First-principles data

At the r²SCAN level, LiGa4PbAs3 in P-43m, cubic shows a B_0 of 54 GPa.

At the r2SCAN+rVV10 level, AgSbSe in P-1, triclinic shows a B_0 of 26 GPa.

At the r²SCAN level, Tb2Er2Fe2NiCuC4 in P-4m2 shows a B_0 of 130 GPa.

At the r²SCAN level, TiFeRh3ZnGa2 in Pmm2, orthorhombic shows a B_0 of 189 GPa.